With r2SCAN, we obtain for TiPt5P [P4/mmm, no. 123] (+3% biaxial strain in the (001) plane) a density of electronic states g(E) within roughly 0.2 eV on either side of the Fermi level of 0.645 states/eV per atom and a mean in-plane stress σ∥ (positive = tensile) of 8.338 GPa.
Calculations on Ti3Ru4 [I4/mmm, no. 139] (on the lattice of Ti3Cu4) with PBEsol yield a density of electronic states g(E) within roughly 0.2 eV on either side of the Fermi level of 0.920 states/eV per atom.